Calculated properties

## SiCl2I/PtSi(011), Si-terminated, axes b < a < c
rev-vdW-DF2 results
minimum Si-Si bond length between adsorbate and surface: 2.35 Å
adsorbate Cl–Si bond length: 2.06 Å
adsorbate Si–I bond length: 2.49 Å

## Ge, substitutional Y, at the measured lattice, charge +1
DFT (r2SCAN) results
mean Bader charge per atom for 3 Ge atoms lying 2.5 Å from the defect center: -0.31 e
Bader charge on a single Ge atom at 2.8 Å from the defect centre: 0.02 e
mean Bader charge per atom for 3 Ge atoms lying 3.4 Å from the defect center: -0.19 e
mean Bader charge per atom for 3 Ge atoms lying 4.0 Å from the defect center: -0.08 e
mean Bader charge per atom for 2 Ge atoms lying 4.2 Å from the defect center: 0.00 e
mean Bader charge per atom for 3 Ge atoms lying 4.5 Å from the defect center: 0.00 e

## TiO2 (α-PbO2 prototype, 8 f.u.) with 2 In-for-Ti and 2 Ta-for-Ti substitutions, lowest arrangement found, stress-free
r2SCAN+rVV10 results
remark: this method missed its lab check; these methods wrongly put other TiO2 phases below rutile; the α-PbO2-type cell's phonons weren't tested
relative energy (rutile = 0): -100.7 meV per formula unit

## alpha-AlF3 (R-3c), Cr on Al's site
DFT (r2SCAN) results
chromium Bader net charge at a total defect charge of +2: 2.50 e
chromium Bader net charge at a total defect charge of +1: 2.37 e
chromium Bader net charge at a total defect charge of 0: 2.11 e
chromium Bader net charge at a total defect charge of -1: 1.63 e

## wurtzite-type AlN with magnesium substituted on 8.33% and zirconium on 8.33% of the cation sites, (0001) film at 0% biaxial strain, one quasi-random Al40Mg4Zr4N48 cell
r2SCAN+rVV10 results
ρ: 3.508 g/cm^3
effective polar phonon frequency (⊥ c): 637 cm-1
effective polar phonon frequency (∥ c): 544 cm-1

## CH3C(CH2)N* → CH2C(CH2)N* + H* on Ni/Si-terminated NiSi(111)
RPBE//rev-vdW-DF2 results
forward barrier Ea,fwd, referenced to the adsorbed reactant: 1.15 eV

## pristine Ta(110), C atom (in C8H10O2Ru; bonded to 3 C and Ru; one of 2 alike) of the adsorbed product of the step Ru(dmbd)(CO)3 → Ru(dmbd)(CO)2* + CO* (dmbd = 2,3-dimethylbutadiene), coverage 0.81 per nm²
r2SCAN ΔSCF on r2SCAN+rVV10 geometries results
remark: not checked against measurements; the product may have lower forms
initial-state part of the C 1s shift (relative to C bonded to 3 C and Ru in gaseous Ru(dmbd)(CO)3, after adding the adsorbate-free surface's work function): 0.69 eV

## reaction Al(acac)(CH3)* → Al(acac)* + CH3* on Co(0001), acac: acetylacetonate
rev-vdW-DF2 results
remark: this method missed its lab check
forward barrier Ea,fwd, referenced to the adsorbed reactant: 0.97 eV

## nitrogen vacancy near the interface of (0001)-oriented GaN with Al2O3, 3.5 Å into the GaN from interface 2, the N face, (000-1), of GaN against Al2O3, at a site bonded to 4 Ga
hybrid DFT (HSE06) results
remark: one site in one model; this method missed its lab check
one third of the trace of the 69Ga hyperfine tensor A, atom with the most spin, charge state 0: 777.7 MHz

## GeH(GeH3)(OH)-GeH3 + HF reaction in water (Ge-Ge cleavage, Ge cluster model), 3 further explicit waters, etchant at 1 mol/L, direct path with no adduct
B3LYP-D4/C-PCM results
remark: this method missed its lab check; ωB97M-V's barriers for Ge and SiGe are far above those from measured etch rates
Gibbs free energy at 25 °C of the upper point relative to the lower point (points taken from the ωB97M-V barrier): 140.3 kJ/mol

## N DB with two Si back bonds near the Si3N4/Al0.25Ga0.75N interfaces on the polar faces, 3.3 Å into the amorphous Si3N4 from interface 1, the metal face, (0001), of Al0.25Ga0.75N against Si3N4, total charge 0, reaction: N• + H2 → N-H + H
DFT (r2SCAN) results
remark: one path at one site in one model; not checked against measurements
initial-state energy on the reaction path, measured from the bare neutral dangling bond and isolated H2: 0.45 eV
energy at the top of the minimum-energy path relative to the unreacted neutral dangling bond and isolated H2: 0.65 eV
final-state energy relative to the isolated neutral dangling bond and gas-phase H2: -0.05 eV
reaction energy referenced to isolated reactants, with the products fully separated: -0.05 eV

## otherwise clean Si(001)-2×1, reaction H* + H* → H2(g) (recombinative desorption) at neighbouring atoms of two dimers in one row (Si-H and Si-H), 2.36 nm² cell
HSE06-D3(BJ)//r2SCAN+rVV10 results
remark: r2SCAN+rVV10 missed its lab check on barriers; a bare dimer is flat rather than buckled in some state; the reference surface relaxed to a lower form
activation energy: 2.23 eV
ΔE‡_rev (adsorbed products): 0.13 eV